First-principles data

C10N2SeF6 (P21) was studied in r²SCAN+D4, where its V/N equals 12.3 Å3/atom. Within r2SCAN, Zn2Ga2O5 (P21, no. 4) is found to have a V/N of 10.7 Å3/atom. Within r²SCAN+rVV10, Co3Sn3As4 (Fm-3m) is found to have a V/N of 18.6 Å3/atom. Y2CoNi9 (Imm2, no. 44) was studied in r2SCAN, where its V/N equals 13.3 Å3/atom. HfAsN3 (Pmn21, no. 31) was studied in r2SCAN, where its V/N equals 13.5 Å3/atom. Fe7CoRh6 (P4/mmm, no. 123) was studied in r2SCAN, where its V/N equals 13.1 Å3/atom. Fe3In2GaO9 (P63/mcm, no. 193) was studied in r²SCAN+U, where its V/N equals 11.3 Å3/atom. Ca2TiSe4 (C2/m, no. 12) was studied in r2SCAN, where its V/N equals 25.7 Å3/atom. Within r2SCAN, TaRh3Ge3 (Pnma, no. 62) is found to have a V/N of 15.4 Å3/atom. Within r2SCAN, Zr4TaB2 (Pm, no. 6) is found to have a V/N of 17.0 Å3/atom. SbSe3 (C2, no. 5) was studied in r²SCAN+rVV10, where its V/N equals 30.5 Å3/atom. Within r²SCAN+rVV10, In2RuMoSe6 (P-1, no. 2) is found to have a V/N of 25.3 Å3/atom. Within r²SCAN+rVV10, Mg4BAsSe4 (Pca21, no. 29) is found to have a V/N of 19.4 Å3/atom. GeNb2O7 (C2/c, no. 15) was studied in r²SCAN+rVV10, where its V/N equals 10.9 Å3/atom. SrPtAs2O5 (P21/c, no. 14) was studied in r2SCAN, where its V/N equals 16.7 Å3/atom. Within r²SCAN+rVV10, Co2Zr2TaN5 (Cm, no. 8) is found to have a V/N of 10.9 Å3/atom.